{"formula": "P63mc AlN(10-10) on P42/nmc ZrO2(001), fit 2", "xc": "r2SCAN+rVV10 with HSE06 band edges", "valence band lineup (AlN measured from ZrO2) [eV]": 1.90, "conduction band lineup (AlN measured from ZrO2) [eV]": 1.85}
{"formula": "Hf3In/amorphous Al2O3", "xc": "r2SCAN", "remark": "a learned potential made the glass", "work function of the separated electrode [eV]": 3.62, "work of separation with slabs frozen at the interface geometry [J m⁻²]": 2.37}
{"formula": "Ba2SnO4 (001)/CaHBr (001)", "xc": "r2SCAN+rVV10", "ideal work of separation [J m⁻²]": 0.248, "shortest nearest-neighbour distance across the interface [angstrom]": 3.32, "interface dipole [eV]": -0.211}
{"formula": "rhombohedral Y2MgNi16", "sg": "R3m", "xc": "r2SCAN", "largest local moment [μB]": 0.53, "net magnetization [T]": 0.34, "unsigned degree of spin polarisation at E_F [%]": 69, "energy by which FM order is favored over the best competing order [meV per magnetic atom]": 34}
{"formula": "amorphous ZrO1.71N0.19/4H-SiC insulator-semiconductor interface", "xc": "r2SCAN", "remark": "a learned potential made the glass", "gate dielectric density [g/cm³]": 5.19, "high-frequency dielectric constant of the insulator": 4.75}
{"formula": "ScSi (010)/PtCoO2 (01-12), fit 2", "xc": "r2SCAN+rVV10", "ideal work of separation [J m⁻²]": 2.47, "shortest nearest-neighbour distance across the interface [angstrom]": 1.95, "work function of ScSi minus that of PtCoO2 [eV]": -2.37}
{"formula": "R-3m Sr2NBr(10-14) on I-42d AgAlS2(101)", "xc": "r2SCAN+rVV10", "ideal work of separation [J m⁻²]": 0.892, "shortest nearest-neighbour distance across the interface [angstrom]": 2.09, "interface dipole [eV]": -1.43}
{"formula": "Fm-3m Ag(110) on P4mm BaTiO3(110), fit 2", "xc": "r2SCAN+rVV10", "shortest nearest-neighbour distance across the interface [angstrom]": 2.32, "interface dipole [eV]": 0.565}